Simulation summary

In4GaN5 (space group I-4) (+2.4% biaxial strain in the (001) plane) was studied in r²SCAN, where its a equals 7.919 Å, its unit-cell parameter c equals 4.745 Å, its density ρ equals 6.687 g/cm³, its average nearest-neighbor distance equals 2.069 Å, its shortest N–neighbor distance in the first coordination shell equals 1.977 Å and its maximum first-shell bond length around nitrogen equals 2.183 Å.
Within HSE06, SnMg₂SiN₄ (space group #121) (at 3 GPa) is found to have an a of 4.474 Å, a unit-cell parameter c of 9.420 Å, a density ρ of 4.429 g/cm³, an average nearest-neighbor distance of 1.868 Å, a shortest Sn–neighbor distance in the first coordination shell of 2.067 Å and a maximum first-shell bond length around tin of 2.067 Å.
Within r²SCAN, Au₄Pt₂Ca (space group #139) is found to have an a of 6.896 Å, a unit-cell parameter c of 5.461 Å, a density ρ of 15.58 g/cm³, an average nearest-neighbor distance of 2.788 Å, a shortest Pt–neighbor distance in the first coordination shell of 2.731 Å and a maximum first-shell bond length around platinum of 2.833 Å.
BiLuBa₂O₆ (space group #148) was studied in HSE06, where its a equals 6.036 Å, its unit-cell parameter c equals 14.71 Å, its density ρ equals 8.100 g/cm³, its average nearest-neighbor distance equals 2.237 Å and its shortest distance between bismuth and a neighbouring atom equals 2.088 Å.